Simulation summary

Within HISS, an O vacancy with added NH near the interface of amorphous SiO$_{2}$ on amorphous InGaZnO$_{4}$ (at a depth of 0.3 Å in amorphous SiO$_{2}$ from interface 1) (remark: one site in one model; the passivant doesn't stay bonded at the defect; includes a wider rearrangement of the stack; an unsure charge correction; the same calculation in HSE06 missed its lab check) is found to have an E$_{t}$ − E$_{v}$ (+6/+3), a-InGaZnO$_{4}$ of 1.47 eV.